Computed values

formula	space group	system	functional	longest distance from S to its first shell of neighbours [Å]	strain normal to the (001) plane [%]
Hf2ZrS6	C2/m, No. 12	-3% biaxial strain in the (001) plane	PBE+D3(BJ)	2.534	1.030